[DFT (r2SCAN)] amorphous In-Zn oxide (In:Zn = 1:5), Zn atom (bonded to 4 O; 3.67 Å from the defect) at an O vacancy (charge 0; the missing O was bonded to 4 Zn; nearest metals Zn at 1.6 Å, Zn at 1.7 Å, Zn at 1.8 Å, Zn at 2.5 Å and In at 3.0 Å) (remark: not checked against measurements; a learned potential made the glass; it may ionize in a larger cell; with the core hole its sign may differ): initial-state Zn 1s binding-energy shift (relative to its element's mean in the defect-free film) = -0.04 eV, initial-state Zn 1s binding-energy shift (relative to the same atom without the defect) = 0.12 eV
[DFT (r2SCAN)] gallium zinc oxide (amorphous, 1 Ga per 2 Zn), Zn atom (bonded to 4 O; 3.54 Å from the defect) at an O vacancy with one H 2.4 Å away (charge -1; as H on metal; the missing O was bonded to 1 Ga and 3 Zn; the metals nearest to the vacant site are Zn at 1.6 Å, Ga at 1.8 Å, Zn at 2.0 Å, Zn at 2.5 Å and Zn at 3.5 Å) (remark: not checked against measurements; a learned potential made the glass; metals trap two of the electrons, and in HSE06 such forms are almost never as stable as charge +1; without the cell's charged background, about 0.2 eV higher per unit of positive charge; with the core hole its sign may differ): initial-state Zn 1s binding-energy shift (relative to its element's mean in the defect-free film) = 0.13 eV, initial-state Zn 1s binding-energy shift (relative to the same atom without the defect) = -0.13 eV